DFT results

- rhombohedral NiSn(BO3)2 [R-3, #148], at 600 K: r²SCAN+U lattice thermal conductivity κ_L 8.0 W/m·K, isotopically pure κ_ph 8.3 W/m·K, lattice contribution to the thermal conductivity with 100 nm grains 5.7 W/m·K, lattice component of thermal diffusivity 2.2 mm²/s, isochoric heat capacity Cv 3.68 MJ/(m³ K), specific-heat-weighted anharmonic phonon linewidth in percent of frequency 1.9
- tetragonal Hf2FePtSb2 [I-42d, #122]: r2SCAN meta-GGA (remark: signs depend on the cell's orientation) piezoelectric constant e14 0.27 C m⁻², piezoelectric constant e36 0.54 C m⁻²
- VSiO(PO4)2 [P4/ncc]: r²SCAN+U constant-volume specific heat capacity at 298 K 0.697 kJ/(kg K)
- trigonal SrCaAg2As2 [P-3m1, #164]: r2SCAN meta-GGA root-mean-square displacement of strontium along the c axis at 298 K 0.097 Å, r.m.s. amplitude of thermal vibration of Sr transverse to the c-axis at T = 298 K 0.108 Å, root-mean-square displacement of calcium along the c axis at 298 K 0.101 Å, r.m.s. amplitude of thermal vibration of Ca transverse to the c-axis at T = 298 K 0.119 Å, root-mean-square displacement of silver along the c axis at 298 K 0.151 Å, r.m.s. amplitude of thermal vibration of Ag transverse to the c-axis at T = 298 K 0.103 Å
- LiFeSi2O6 [P21/c]: r²SCAN+U (remark: without LO-TO splitting) top zone-centre optical mode 1126 cm^-1
- tetragonal Ag3CuS2 [I41/a, #88]: r2SCAN meta-GGA shortest Cu–S bond length 2.16 Å, shortest Ag–S bond length 2.44 Å
- ScInTeO6 [P-31c]: r2SCAN meta-GGA high-frequency relative permittivity 4.12, phonon contribution to the static permittivity 8.91, n 2.03, birefringence Δn 0.141, electronic zero-frequency reflectivity R(0) 0.115, α_e 13.2 Å³ per formula unit
- orthorhombic In2SnO5 [Pnma, #62]: r2SCAN meta-GGA vibrational contribution to the free energy at 50 K 62 meV atom⁻¹, vibrational contribution to the free energy at 100 K 60 meV atom⁻¹, vibrational contribution to the free energy at 200 K 49 meV atom⁻¹, vibrational contribution to the free energy at 298 K 30 meV atom⁻¹, vibrational contribution to the free energy at 600 K -63 meV atom⁻¹, vibrational contribution to the free energy at 1000 K -244 meV atom⁻¹